Q: What does r²SCAN+rVV10 give for BeAlAsTe (P3m1)?
A: The mass per unit volume is 4.37 g/cm^3, the formation energy with respect to competing phases is 29 meV atom⁻¹ and the cohesive energy (E_coh) is 3.80 eV/atom.

Task: estimate the r²SCAN+U result for Ni2WO6 (P-1).
Answer: mass per unit volume 6.11 g/cm^3 and formation energy with respect to competing phases 79 meV atom⁻¹

Task: estimate the DFT-r2SCAN result for NaMoRe2O6 (P-1).
Answer: mass per unit volume 8.45 g/cm^3, formation energy with respect to competing phases 45 meV atom⁻¹ and cohesive energy (E_coh) 5.68 eV/atom

Task: estimate the DFT-r2SCAN result for Mn2ZnAl (Fm-3m).
Answer: mass per unit volume 5.96 g/cm^3, formation energy with respect to competing phases 44 meV atom⁻¹, cohesive energy (E_coh) 3.05 eV/atom and total density of states (TDOS) at EF 0.50 per eV per atom